Within r²SCAN+rVV10//rev-vdW-DF2, the balanced reaction WF₆(g) + 6 Zn(C₂H₅)₂(g) ⟶ W(s) + 3 H₂(g) + 6 C₂H₄(g) + 6 Zn(C₂H₅)F(g) (remark: this method missed its lab check, putting depositions too far uphill) is found to have a ΔE_rxn (electronic) of 5.90 eV, a Gibbs reaction energy at 200 °C, all gases at 1 bar each of -0.32 eV, a Gibbs reaction energy at 300 °C, all gases at 1 bar each of -1.43 eV and a Gibbs reaction energy at 400 °C, all gases at 1 bar each of -2.54 eV. CoCp2 adsorbed on Si(111), with one Cl on each top Si atom (adsorbed without dissociation, 0.87/nm²) was studied in RPBE-D3//r²SCAN+rVV10 (remark: not checked against measurements; the gap nearly closes, so it's sensitive to the cell and method), where its ΔE_ads (negative means binding) equals -0.85 eV.